First-principles data

α-cristobalite SiO2(101) with 4.9 Q3 silanols (single Si-OH) per nm², reaction O-Ni(C5H5)* + H2O + H2O → O-Ni(OH)* + CpH + H2O (co-reactant's ligand exchange; following O-H* + NiCp2 → O-Ni(C5H5)* + CpH; the grafted Ni is bonded to one O of the surface), periodic surface cell, 1.63 nm² | rev-vdW-DF2//r2SCAN+rVV10 (remark: not checked against measurements) | pre-reaction co-adsorption energy of both molecules, negative for binding: -1.48 eV | reaction energy from separated reactants to separated products: 1.01 eV | reaction energy ΔE, separated reactants → separated products, at the most favorable site found: 0.95 eV | energy of reaction from isolated reactants to adsorbed products, before any product desorbs: -0.81 eV | desorption energy E_des of both volatile products: 1.82 eV
β-Si3N4(0001) with 6.0 NH2 and 6.0 NH per nm², etch step (*N)2(*NH)Zr(NH2) + HF(g) + H2O(g) → (*N)2(*NH)ZrF + H2O(g) + NH3(g) (HF replacing NH2, with H2O as the proton's relay; Zr in place of the reacting Si atom; the site also has a dative bond to *NH), 1.50 nm² cell | RPBE//r2SCAN+rVV10 (remark: not checked against measurements; a proton is already shared or passed in the adsorbed state) | E_coads (both molecules before reaction, negative when bound): -0.78 eV
H/Ge(111) at a coverage of one H on every top-layer Ge atom, etch step (*Ge)GeF3 + HF(g) + NH3(g) → *GeH + GeF4(g) + NH3(g) (HF breaking the last Ge-Ge back bond, with NH3 as the proton's relay; once the site has reacted with 2 HF), supercell cross-section 1.25 nm² | HSE06-D3(BJ)//r2SCAN+rVV10 with a ωB97M-V cluster correction (remark: not checked against measurements) | E_coads (both molecules before reaction, negative when bound): -1.01 eV